First-principles data

We ran optPBE-vdW on vanadium selenide (V₅Se₂) (I4/mmm) and found that its density of states within about 0.2 eV of the Fermi level is 1.007 states/eV per atom. We ran vdW-DF-cx on Ba2Ga3Al4Ge (P-4m2) (+3% biaxial strain in the (001) plane) and found that its density of states within about 0.2 eV of the Fermi level is 0.281 states/eV per atom. When the Pt-Co-Al compound PtCo₃Al₄ (P4/mmm) (+0.75% [110] uniaxial strain) is calculated with PET-MAD-S 1.6 (machine-learned potential), the volume is 12 Å³ per atom. We ran HSE06 on the Ba-Au-Zn compound Ba₂Au₂Zn (C2/m) (+0.8% equibiaxial strain in (001)) and found that its density of states within about 0.2 eV of the Fermi level is 0.578 states/eV per atom.